First-principles data

1. Ba2IrO4 in #139, selenium incorporated on the oxygen sublattice (Se_O) (next to 1 Ir), 1/20 substitution: SevenNet-l3i5 (machine-learned potential) substitution energy 2.5 eV
2. In2Ga2Al3Sb7 in Imm2, Zn substituting for Al (site 1 of 2), 1 in 6: SevenNet-0+D3(BJ) (machine-learned potential) substitution energy 0.1 eV
3. FeSi-type ruthenium monosilicide, nickel incorporated on the silicon sublattice (Ni_Si), 1/16 substitution: PET-OMat-S+D3(BJ) (machine-learned potential) substitution energy 2.4 eV
4. Ge5Si in #155, tin incorporated on the silicon sublattice (Sn_Si), 1/8 substitution: LDA (remark: doubtful: it includes the strain energy of another functional's geometry) substitution energy 0.3 eV
5. In4Al3As2Sb5 in #8, zinc incorporated on the aluminum sublattice (Zn_Al) (next to 4 Sb), 1/9 substitution: r²SCAN substitution energy 0.6 eV
6. Sr3HfFe2O9 in P-3m1, Mn substituting for Fe, 1 in 6: HSE06 (remark: doubtful: it includes the strain energy of another functional's geometry) substitution energy -1.4 eV
7. tantalum triselenide in #11, copper incorporated on the tantalum sublattice (Cu_Ta) (site 2 of 2), 1/8 substitution: r²SCAN (remark: doubtful: it includes the strain energy of another functional's geometry) substitution energy 3.6 eV
8. InGa5P4As2 in #21, sulfur incorporated on the arsenic sublattice (S_As), 1/4 substitution: r²SCAN substitution energy 0.5 eV
9. Zr4NbAu3 in #123, hafnium incorporated on the niobium sublattice (Hf_Nb), 1/4 substitution: r²SCAN substitution energy -0.1 eV
10. SnMoO4 in I41md, Ta substituting for Mo, 1 in 4: r²SCAN+D3(BJ) (remark: not the ground state; doubtful: it includes the strain energy of another functional's geometry) substitution energy -3.1 eV
11. LaRh4Sn6 in #121, indium incorporated on the tin sublattice (In_Sn) (site 1 of 2), 1/18 substitution: MACE-MPA-0 (machine-learned potential) substitution energy 0.1 eV
12. La3Pd5Si in #12, silver incorporated on the palladium sublattice (Ag_Pd) (12-fold site), 1/20 substitution: WC (remark: doubtful: it includes the strain energy of another functional's geometry) substitution energy 1.0 eV